DFT results

r2SCAN run on Pd2RhCa5 (Pbam) finished: rhodium electric field gradient (Vzz) = -6.89 ×10²¹ V/m², EFG asymmetry parameter η at the Rh site = 0.16, palladium electric field gradient (Vzz) = -2.94 ×10²¹ V/m², EFG asymmetry parameter η at the Pd site = 0.15, magnitude of the Pd quadrupole coupling constant = 46.9 MHz, highest NQR transition frequency for Pd = 14.0 MHz
r2SCAN run on Ga3Cm(BO3)4 (R32) finished: energy above the convex hull = 6 meV/atom, atomization energy per atom = 6.12 eV/atom, mass density = 5.88 g/cc, total magnetic moment = 7 μB per formula unit, E_form (SOC) = -2.555 eV/atom
r2SCAN run on Zn4AuAg4 (I4/mmm) finished: N(EF) = 0.26 per eV per atom
r2SCAN run on Zn4Au3PdSr2 (P-4m2) finished: resistivity–mean free path product along the worst axis = 28.8 ×10⁻¹⁶ Ω m²
r²SCAN+rVV10 run on C2H6SeSCl2 (P21) finished: conduction-band effective mass = 4.20 mₑ
r2SCAN run on InCrTi2 (P4/mmm) finished: imaginary part of the dielectric constant due to interband transitions at 3 eV = 23, imaginary part of the dielectric constant due to interband transitions at 5 eV = 8.6
r²SCAN+rVV10 run on ZrAs2Se (P4mm) finished: ωp = 4.40 eV, rms Fermi velocity ⟨v_F²⟩^(1/2) = 10.6 ×10⁵ m/s, ρ0 × λ = 29.4 ×10⁻¹⁶ Ω m², ωp,min = 0.38 eV, largest principal value of ωp = 5.38 eV, best-axis ρλ = 19.7 ×10⁻¹⁶ Ω m²
r²SCAN+rVV10 run on OsTb4Br4 (C2/c) finished: average QTAIM atomic volume of Tb = 19.0 Å3, average QTAIM atomic volume of Os = 33.8 Å3, average QTAIM atomic volume of Br = 34.5 Å3
r2SCAN run on Ti6CoAl2 (P-62m) finished: d ln μ/d ln V of the magnetic moment μ = 4.39, bulk modulus of elasticity = 123 GPa
r2SCAN run on Ir3Co3Nb2 (Pmmm) finished: ⟨q_Bader⟩(Nb) = 1.47 e, ⟨q_Bader⟩(Co) = -0.03 e, ⟨q_Bader⟩(Ir) = -0.95 e
r2SCAN run on Pt4Ni3B2 (C2/m) finished: DOS at EF with SOC = 0.54 per eV per atom, cohesive energy including spin-orbit coupling = 5.30 eV/atom
r2SCAN run on Sn2Au3Ag2 (P-1) finished: colour parameter L* = 85, a* = 0.00, b* (CIELAB color) = 1, chroma in the CIE L*a*b* colour space = 1
r2SCAN run on MgLaGe (P4/nmm) finished: average volume per atom = 24.8 Å³/atom
r2SCAN run on TlBi3V2O10 (P1) finished: occupation n_6p per Bi atom = 1.3, Bi 6p-band center vs. VBM (occupied states) = -3.88 eV, occupation n_3d per V atom = 3.0, V 3d-band center vs. VBM (occupied states) = -3.59 eV, occupation n_2p per O atom = 4.9, O 2p-band center vs. VBM (occupied states) = -2.70 eV
r2SCAN run on In8PtCa2 (P4/mmm) finished: imaginary part of the dielectric constant due to interband transitions at 3 eV = 8.4, imaginary part of the dielectric constant due to interband transitions at 5 eV = 5.4
r2SCAN run on Sr3Ga3Al (C2/m) finished: incompressibility = 38 GPa
r2SCAN run on In2Rh2O7 (Fd-3m) finished: average QTAIM atomic volume of In = 11.9 Å3, average QTAIM atomic volume of Rh = 10.9 Å3, average QTAIM atomic volume of O = 11.1 Å3
r2SCAN run on Sr2Pd4AgGa3 (P-4m2) (remark: metallic, and in good metals electrons carry most of the heat) finished: bulk modulus divided by modulus of rigidity = 5.19, vl = 3.79 km/s, transverse sound velocity = 1.48 km/s, average speed of sound = 1.68 km/s, Debye temperature TD = 184 K, theoretical minimum κL = 0.51 W m-1 K-1
r²SCAN+rVV10 run on AsTeS2 (P1) finished: 45 component of the elastic stiffness tensor in Voigt notation = 1.0 GPa, 46 component of the elastic stiffness tensor in Voigt notation = 1.6 GPa, 56 component of the elastic stiffness tensor in Voigt notation = 2.3 GPa
r²SCAN+rVV10 run on BeICl (C2/m) finished: b-axis hole effective mass = 4.0 mₑ, hole effective mass at 22° from [10−1] = 5.0 mₑ, hole effective mass at 25° from [101] = 7.6 mₑ
r2SCAN run on Y3O3S (R-3) finished: electron effective mass in the ab plane = 0.57 mₑ, conduction-band effective mass along c = 0.78 mₑ
r2SCAN run on ScCeSe3 (Cmcm) finished: magnetization = 0.093 T
r²SCAN+rVV10 run on ZnAg2I3Br (Pmn2_1) finished: occupation n_4p per Br atom = 5.6, Br 4p-band center vs. VBM (occupied states) = -2.65 eV
r²SCAN+U shifted to the HSE06 gap run on CuFeF5 (P-1) finished: RI at 589 nm (vibration direction 42° from a) = 1.49, 589 nm refractive index along an indicatrix axis inclined at 42° to b = 1.57, refractive index at 35° from [001] at a wavelength of 589 nm = 1.61
r²SCAN+rVV10 run on Rb6BrF5 (C2/m) finished: bromine electric field gradient (Vzz) = -0.65 ×10²¹ V/m², EFG asymmetry parameter η at the Br site = 0.39, magnitude of the Br quadrupole coupling constant = 4.85 MHz, highest NQR transition frequency for Br = 2.48 MHz
r2SCAN run on Co2Mg2Sc5 (Cmce) finished: occupation n_3d per Sc atom = 1.9, occupied Sc 3d band centre relative to EF = -1.47 eV, occupation n_3d per Co atom = 8.0, occupied Co 3d band centre relative to EF = -1.95 eV
r2SCAN run on AlAuNiNb (P4mm) finished: DOS at EF with SOC = 0.77 per eV per atom
r2SCAN run on ordered Na2AgSb0.5P0.5 (Amm2) finished: E_f = -0.43 eV/atom
r²SCAN+rVV10 shifted to the HSE06 gap run on C6H22CuN4O8 (P-1) finished: direct-transition absorption onset at α = 1 × 10⁴ cm⁻¹ = 5.82 eV, calculated E_onset − Eg = 1.82 eV, direct-transition absorption onset at α = 10 × 10⁴ cm⁻¹ = 5.86 eV, α_dir(589 nm) = 0.00 per μm, limiting efficiency of a 0.5-micrometre-thick solar cell based on the direct absorption spectrum = 0.0 %
r2SCAN run on dicalcium ruthenate (I4/mmm) finished: 11 component of the elastic stiffness tensor in Voigt notation = 348 GPa, 12 component of the elastic stiffness tensor in Voigt notation = 53.8 GPa, 13 component of the elastic stiffness tensor in Voigt notation = 92.5 GPa, 33 component of the elastic stiffness tensor in Voigt notation = 279 GPa, 44 component of the elastic stiffness tensor in Voigt notation = 68.2 GPa, 66 component of the elastic stiffness tensor in Voigt notation = 40.4 GPa
r2SCAN run on AgMg5 (P-62m) finished: occupation n_4d per Ag atom = 9.9, occupied Ag 4d band centre relative to EF = -5.22 eV
r2SCAN run on cubic antiperovskite Mg3PN finished: E_f = -0.88 eV/atom